compound  space group  system  theory  remark  result
monoclinic W₅Mo₇  P2/m, no. 10  neutral vacancy on the W sublattice (V_{W}) (site 3 of 4), periodic cell with 24 atoms  HSE06 hybrid DFT  -  electronic density of states near the Fermi level (within about 0.4 eV) 0.424 states/eV per atom
tetragonal NbMn₄P₂  P4₂/mnm, no. 136  (001) surface plane, film thickness 3.6 Å  HSE06 hybrid DFT  -  electronic density of states near the Fermi level (within about 0.4 eV) 0.679 states/eV per atom
Y4ZnN3  P63/mmc  neutral Zn vacancy, 48-atom cell  r2SCAN meta-GGA  -  electronic density of states near the Fermi level (within about 0.4 eV) 0.384 states/eV per atom
monoclinic Mo₃Al₈  C2/m, no. 12  -  DFT (PBEsol)  doubtful: the average over energy may be far from the value at the Fermi level itself, and can even change the other way  electronic density of states near the Fermi level (within about 0.4 eV) 0.199 states/eV per atom
orthorhombic W₄Mn₃Cr₅Ge₂Si₂  Fmm2, no. 42  -  HSEsol  -  electronic density of states near the Fermi level (within about 0.4 eV) 0.377 states/eV per atom; spin polarisation of the electronic states near the Fermi level 10.07 %; largest local magnetic moment (spin contribution) 3.456 μB
Cu9CoSb2  P-3m1  -  TM  doubtful  electronic density of states near the Fermi level (within about 0.4 eV) 0.612 states/eV per atom
monoclinic CoRu₃Ni₄Si₄  Pm, no. 6  -  r2SCAN meta-GGA  -  electronic density of states near the Fermi level (within about 0.4 eV) 0.807 states/eV per atom; modulus of rigidity (Hill average) 94.78 GPa; modulus of elasticity (Hill average) 252.4 GPa; mixing enthalpy with respect to Pnma CoNiSi and Pnma RuNiSi 15.56 meV atom⁻¹; Poisson's ratio (Voigt–Reuss–Hill average) 0.332; isotropic aggregate V_P 6.662 km/s
cubic Hf₃ZrCN₃  Pm3̄m, no. 221  As-on-N substitution (As_{N}), substitution level 1/12  MS-B86bl  -  electronic density of states near the Fermi level (within about 0.4 eV) 0.286 states/eV per atom
tetragonal dititanium carbide  I4₁/amd, no. 141  Na-on-Ti substitution (Na_{Ti}), substitution level 1/16  HSE06 hybrid DFT  -  electronic density of states near the Fermi level (within about 0.4 eV) 0.407 states/eV per atom
rhombohedral LiIrPb₂O₆  R3, no. 146  Mg-on-Li substitution (Mg_{Li}), substitution level 1/4  WC  -  electronic density of states near the Fermi level (within about 0.4 eV) 0.387 states/eV per atom
Ca3Pd8Au  R3m  -  r2SCAN meta-GGA  -  electronic density of states near the Fermi level (within about 0.4 eV) 0.522 states/eV per atom
trigonal La₃Pd₂NiSn₃  P31m, no. 157  -  r2SCAN+rVV10  -  electronic density of states near the Fermi level (within about 0.4 eV) 0.359 states/eV per atom
orthorhombic Sr₂Pt₄Ga₃As  C222, no. 21  -  DFT (PBEsol)  doubtful: the cells may differ in a second way, such as a distortion that only some of them made, so their differences needn't come from the stated change  electronic density of states near the Fermi level (within about 0.4 eV) 0.397 states/eV per atom
L12 TiPt₃  -  Sc-on-Ti substitution (Sc_{Ti}), substitution level 1/8  HISS  doubtful  electronic density of states near the Fermi level (within about 0.4 eV) 0.201 states/eV per atom
Hf4O  Pm-3m  Ti substituting for Hf (14-fold site), 1 in 32  r2SCAN meta-GGA  -  electronic density of states near the Fermi level (within about 0.4 eV) 0.675 states/eV per atom
Y5Ga2Sn  Fmmm  Cd substituting for Sn, 1 in 4  HSE06 hybrid DFT  -  electronic density of states near the Fermi level (within about 0.4 eV) 0.710 states/eV per atom
orthorhombic WMo₁₁  Immm, no. 71  -  HISS  -  electronic density of states near the Fermi level (within about 0.4 eV) 0.392 states/eV per atom
cubic Li₈Rh₄AlGa₃  P4̄3m, no. 215  Hg-on-Ga substitution (Hg_{Ga}), substitution level 1/6  optB88-vdW  -  electronic density of states near the Fermi level (within about 0.4 eV) 0.326 states/eV per atom
LaGaAl  P63/mmc  Pb substituting for Ga, 1 in 8  HSEsol  -  electronic density of states near the Fermi level (within about 0.4 eV) 0.427 states/eV per atom
monoclinic Pt₃Ag  C2/m, no. 12  -  HSE06 hybrid DFT  -  electronic density of states near the Fermi level (within about 0.4 eV) 0.713 states/eV per atom
triclinic Zr₃Ta₂WC₆  P1, no. 1  -  HSE06 hybrid DFT  -  electronic density of states near the Fermi level (within about 0.4 eV) 0.252 states/eV per atom
tetragonal FeCoHfSi₂  I4̄m2, no. 119  neutral Si-on-Co antisite (Si_{Co}), periodic cell with 25 atoms  r2SCAN meta-GGA  -  electronic density of states near the Fermi level (within about 0.4 eV) 0.472 states/eV per atom
tetragonal ZrTiV₄Ge₄  P4/m, no. 83  -  AM05  -  electronic density of states near the Fermi level (within about 0.4 eV) 0.645 states/eV per atom
Ir6InAl  P4/mmm  -  r2SCAN-L  -  electronic density of states near the Fermi level (within about 0.4 eV) 0.943 states/eV per atom
monoclinic Fe₅Co₃B₈  Pm, no. 6  -  HSE03  -  electronic density of states near the Fermi level (within about 0.4 eV) 0.286 states/eV per atom; spin polarisation of the electronic states near the Fermi level -25.29 %; largest local magnetic moment (spin contribution) 2.623 μB
SnSiC2  R3m  -  DFT (PBEsol)  -  electronic density of states near the Fermi level (within about 0.4 eV) 0.118 states/eV per atom
tetragonal Nb₄CrSi₃  I4/mcm, no. 140  -  HISS  -  electronic density of states near the Fermi level (within about 0.4 eV) 0.390 states/eV per atom
monoclinic Hf₄S₃Se₃Te₂  Cm, no. 8  As-on-Se substitution (As_{Se}) (site 2 of 3), substitution level 1/6  DFT-LDA  -  electronic density of states near the Fermi level (within about 0.4 eV) 0.216 states/eV per atom
hexagonal Hf₁₀In₃Sb₃  P6̄2m, no. 189  -  HSE06 hybrid DFT  -  electronic density of states near the Fermi level (within about 0.4 eV) 0.457 states/eV per atom
monoclinic Hf₂ZrC₃  C2/m, no. 12  -  r2SCAN-L  -  electronic density of states near the Fermi level (within about 0.4 eV) 0.140 states/eV per atom
monoclinic PdNi₂Se₂  C2/m, no. 12  Mg-on-Ni substitution (Mg_{Ni}), substitution level 1/16  HSE06 hybrid DFT  -  electronic density of states near the Fermi level (within about 0.4 eV) 0.473 states/eV per atom
CaAg2Sn2  Fmmm  -  HISS  -  electronic density of states near the Fermi level (within about 0.4 eV) 0.304 states/eV per atom